Computed values

| Formula | System | Functional | Remark | Stretching force constant between C and P (the nearest P) [eV/Å²] | Stretching force constant between C and In (the nearest In) [eV/Å²] | Stretching force constant between C and In (the 2nd nearest In) [eV/Å²] |
|---|---|---|---|---|---|---|
| InP (indium phosphide) | carbon interstitial defect, neutral defect with 2 unpaired electrons | r2SCAN meta-GGA | rough, as an atom is too loosely held to be harmonic | 25.0 | 8.6 | 7.8 |